Calculated properties

[r²SCAN+rVV10//rev-vdW-DF2] the reaction cyclo[CCCH2CH2CHCCH2CH]* → CCH2CH2CHCCH2CHC* on Ir(211) (remark: not checked against measurements): reaction energy relative to isolated adsorbed species, without coadsorbate interactions = -0.28 eV
[optB88-vdW//r²SCAN+rVV10] bare TiN(100) slab, reaction RuCp2 → C10H9Ru* + H* (by C-H scission, with the H going to the surface's N; RuCp2 = bis(cyclopentadienyl)ruthenium), surface cell area 1.16 nm² (remark: not checked against measurements): reaction energy from the separated reactants to the adsorbed products = 0.02 eV
[rev-vdW-DF2 on r²SCAN+rVV10 geometries] phosphosilicate glass (PSG) with P:Si = 1:8 (Si32P4O74 model), reaction Si-O + HCl → Si-Cl + H-O of one molecule with one Si-O bond, one typical bond, r = 1.61 Å, θ(Si–O–Si) = 158°, nearest neighbors of attacked Si: 4 O, of leaving O: 2 Si (remark: the same calculation in r2SCAN+rVV10 missed its lab check on reaction energies; the glass is a bond-switching model): energy change on reaction, starting from the free gas and the gas-free glass (negative when favoured) = 0.57 eV
[rev-vdW-DF2] O-transfer step from adsorbed COOH to the Ru(10-15) surface, COOH* → COH* + O* (remark: not checked against measurements): reaction energy relative to isolated adsorbed species, without coadsorbate interactions = -0.60 eV
[rev-vdW-DF2//r²SCAN+rVV10] β-Si3N4(0001) surface with OH and NH densities of 6.0 and 6.0 nm⁻², respectively, reaction O-H* + Ru(EtCp)(dmpd) → O-Ru(dmpd)* + EtCpH (Ru(EtCp)(dmpd) = (2,4-dimethylpentadienyl)(ethylcyclopentadienyl)ruthenium), surface cell area 1.50 nm² (remark: not checked against measurements; the slab has a lower form): reaction energy from the separated reactants to the adsorbed products = 0.34 eV, reaction energy to the fully separated products, referenced to the separated reactants = 1.52 eV, energy required to desorb the gaseous product = 1.18 eV
[RPBE//rev-vdW-DF2] the reaction B2* → 2 B* on Mo(321) (remark: not checked against measurements): reaction energy relative to isolated adsorbed species, without coadsorbate interactions = 0.20 eV
[r²SCAN+rVV10//rev-vdW-DF2] the reaction Al(N(CH3)2)(CH3)* → Al(N(CH3)2)* + CH3* on Al/Sc-terminated Al3Sc(111) (remark: this method puts whole depositions too far uphill): reaction energy relative to isolated adsorbed species, without coadsorbate interactions = 0.54 eV
[RPBE//rev-vdW-DF2] the reaction CH3CH(CH3)NH* → CH3CH(CH3)N* + H* on Ni/Si-terminated NiSi(111) (remark: not checked against measurements): reaction energy relative to isolated adsorbed species, without coadsorbate interactions = -0.08 eV
[RPBE//rev-vdW-DF2] dissociation of Al(N(CH3)2)Br2* into Al(N(CH3)2)Br* and Br* on Al-terminated Al3Ti(110) (remark: this method puts whole depositions too far uphill): reaction energy relative to isolated adsorbed species, without coadsorbate interactions = -0.01 eV
[optB88-vdW//rev-vdW-DF2] formation of AlI* and CH3CH(CH3)O* from Al(CH3CH(CH3)O)I* on the Al-terminated (110) facet of γ-phase TiAl (remark: this method puts whole depositions too far uphill): reaction energy relative to isolated adsorbed species, without coadsorbate interactions = 0.38 eV
[RPBE//r²SCAN+rVV10] otherwise adsorbate-free Ge(001)-(2×1), reaction Br* + H* → HBr(g) (recombinative desorption) at the two atoms of one dimer (Ge-Br and Ge-H), 2.56 nm² supercell (remark: not checked against measurements): ΔE_rxn (separated products) = 1.44 eV
[HSE06-D3(BJ)//r²SCAN+rVV10] a-SiO2 (4.1 OH/nm²), reaction Mo(CO)6 → Mo(CO)5* + CO at a full inhibitor layer of trimethoxy(phenyl)silane (bound by SiPh(OMe)3 + H* → SiC8H11O2* + CH4O; 2.1 per nm²), surface cell area 1.45 nm² (remark: not checked against measurements; one patch of a glass that a learned potential made; the slab has a lower form): reaction energy from the separated reactants to the adsorbed products = 1.35 eV, reaction energy to the fully separated products, referenced to the separated reactants = 0.75 eV
[r²SCAN+rVV10//rev-vdW-DF2] Ni(acac)2* + H* → Ni(acac)* + Hacac* on Ni(111), Hacac: acetylacetone (enol), acac: acetylacetonate (remark: this method puts whole depositions too far uphill; its magnetic state may differ from rev-vdW-DF2's): reaction energy relative to isolated adsorbed species, without coadsorbate interactions = 0.92 eV
[rev-vdW-DF2] cleavage of hydrogen from surface-bound CHNH2, with CNH2 and H both staying adsorbed, on C54-TiSi2(111) terminated by silicon (remark: not checked against measurements): reaction energy relative to isolated adsorbed species, without coadsorbate interactions = 0.32 eV
[rev-vdW-DF2] dissociation of adsorbed HN(CH3)2 into adsorbed N(CH3)2 and H on Mo/N-terminated β-Mo2N(001) (remark: not checked against measurements): reaction energy relative to isolated adsorbed species, without coadsorbate interactions = -0.06 eV
[r²SCAN+rVV10//rev-vdW-DF2] the reaction CH3CHO* → CH3CO* + H* on Cu(111) (remark: not checked against measurements): reaction energy relative to isolated adsorbed species, without coadsorbate interactions = 0.03 eV
[rev-vdW-DF2] splitting of chemisorbed SiI3OH into adsorbed SiI2OH and an iodine adatom on Si-terminated Mo3Si(110) (remark: not checked against measurements): reaction energy relative to isolated adsorbed species, without coadsorbate interactions = -0.52 eV
[ωB97M-V//r²SCAN+rVV10] a-TiO2 (4.1 OH/nm²), reaction [C4H9S]* + MoO2Cl2 → Cl* + [C4H9S]MoO2Cl at a full inhibitor layer of butanethiol (bound by BuSH + OH* → C4H9S* + H2O; 2.7 per nm²), less one molecule per cell,, surface cell area 1.46 nm² (remark: not checked against measurements; one patch of a glass that a learned potential made): reaction energy to the fully separated products, referenced to the separated reactants = 0.04 eV
[r²SCAN+rVV10//rev-vdW-DF2] surface step WO2Cl2* + H* → WO2Cl* + HCl* on the (110) face of tungsten (remark: this method puts whole depositions too far uphill; a pose with a barely broken bond is lower): reaction energy relative to isolated adsorbed species, without coadsorbate interactions = 1.86 eV
[ωB97M-V//r²SCAN+rVV10] a-HfO2 (6.7 OH/nm²), reaction O-H* + HfCp(NMe2)3 → O-Hf(C5H5)(NMe2)2* + HNMe2 (HfCp(NMe2)3 = (cyclopentadienyl)tris(dimethylamido)hafnium) at a full inhibitor layer of HCOOH (bound by HCOOH + OH* → CHO2* + H2O; 6.7 per nm²), less one molecule per cell,, surface cell area 1.19 nm² (remark: not checked against measurements; a surface atom is drawn up, over an unknown barrier; one patch of a glass that a learned potential made; other bonds change too): reaction energy from the separated reactants to the adsorbed products = -1.29 eV, reaction energy to the fully separated products, referenced to the separated reactants = -0.66 eV
[HSE06-D3(BJ)//r²SCAN+rVV10] a-Al2O3 (7.2 OH/nm²), reaction Mo(CO)6 → Mo(CO)5* + CO at a full inhibitor layer of trichloro(propyl)silane (bound by Si(nPr)Cl3 + H* → SiC3H7Cl2* + HCl; 2.7 per nm²), surface cell area 1.11 nm² (remark: not checked against measurements; one patch of a glass that a learned potential made; the slab has a lower form): reaction energy from the separated reactants to the adsorbed products = 2.47 eV, reaction energy to the fully separated products, referenced to the separated reactants = 2.65 eV
[r²SCAN+rVV10//rev-vdW-DF2] H-transfer step from adsorbed CH3C(O)CHC(CH2)O to the Rh(211) surface, CH3C(O)CHC(CH2)O* → CH2C(O)CHC(CH2)O* + H* (remark: not checked against measurements; the slab's lower magnetic state isn't used): reaction energy relative to isolated adsorbed species, without coadsorbate interactions = -0.37 eV
[RPBE//rev-vdW-DF2] the reaction Ni(CH2CHCH2)(Cp)* → Ni(CH2CHCH)(Cp)* + H* on Al/Ni-terminated NiAl(110) (remark: this method puts whole depositions too far uphill): reaction energy relative to isolated adsorbed species, without coadsorbate interactions = -0.02 eV
[RPBE//r²SCAN+rVV10] otherwise H-covered Si(110), reaction SiH2Cl* → SiH* + HCl(g) (elimination from an adsorbed fragment; the group's Cl leaves with one of its own H atoms) at two bonded surface atoms (Si-SiH2Cl and Si-H), 1.25 nm² cell (remark: not checked against measurements): ΔE_rxn (separated products) = 2.50 eV, reaction energy to the adsorbed products, before desorption = 2.45 eV, energy of desorption of the gaseous product = 0.04 eV
[r²SCAN+rVV10] LaAlO3 in the amorphous state, reaction La-O + HF → La-F + H-O of one molecule with one La-O bond, mean of representative bonds, n = 3 (remark: this method missed its lab check on reaction energies; a learned potential made the glass; the search is unsure in glasses with a metal; many such bonds gave no path): energy change on reaction, starting from the free gas and the gas-free glass (negative when favoured) = -1.02 eV
[RPBE//r²SCAN+rVV10] Co(0001) (clean surface), reaction MoCp2H2 → C10H11Mo* + H* (by C-H scission; MoCp2H2 = bis(cyclopentadienyl)dihydridomolybdenum), surface cell area 0.84 nm² (remark: not checked against measurements): reaction energy from the separated reactants to the adsorbed products = 0.16 eV
[rev-vdW-DF2 on r²SCAN+rVV10 geometries] GeS2 in the amorphous state, reaction S-S + HF → S-F + H-S of one molecule with one S-S bond, at one 2.05 Å bond picked for a low transition state and as typical, with the attacked S bonded to 1 S and 1 Ge, and the leaving S to 1 S and 1 Ge at an angle of 100° to the bond (remark: the same calculation in r2SCAN+rVV10 missed its lab check on reaction energies; a learned potential made the glass): energy change on reaction, starting from the free gas and the gas-free glass (negative when favoured) = 1.21 eV
[RPBE//rev-vdW-DF2] surface reaction Al(CH3)F2_ads → AlF2_ads + CH3_ads at the Al/Co-terminated (110) surface of CoAl (remark: this method puts whole depositions too far uphill): reaction energy relative to isolated adsorbed species, without coadsorbate interactions = -0.09 eV
[r²SCAN+rVV10//rev-vdW-DF2] surface reaction CH3NC(CH2)N_ads → CH2CN_ads + CH3N_ads on RuAl(100), Al termination (remark: not checked against measurements): reaction energy relative to isolated adsorbed species, without coadsorbate interactions = 1.00 eV
[ωB97M-V//r²SCAN+rVV10] Cl-terminated Si0.5Ge0.5(100)-(2×1) surface with one Cl per dimer atom, etch step (*Si)SiCl3 + Cl2(g) → *SiCl + SiCl4(g) (Cl2 breaking the last Si-Si back bond; once the site has reacted with 2 Cl2), 1.22 nm² supercell (remark: not checked against measurements; includes the strain of a crowded layer; one random arrangement of the alloy): energy of the separated products relative to the separated reactants = -4.35 eV
[r²SCAN+rVV10] clean (111) surface of Cu2O, ligand transfer O* + Hhfac → O-H* + hfac*, which hands hfac to a top Cu atom (originally bonded to 1 O), 1.24 nm² supercell (remark: not checked against measurements): energy of the product relative to the separated reactants = -1.47 eV, reaction energy (from the separated reactants to the product, in the surface's lowest form found) = -1.71 eV
[RPBE//rev-vdW-DF2] splitting of chemisorbed CH3CHCH into adsorbed CH3CCH and a hydrogen adatom on Si-terminated TaSi2(10-12) (remark: not checked against measurements): reaction energy relative to isolated adsorbed species, without coadsorbate interactions = 0.10 eV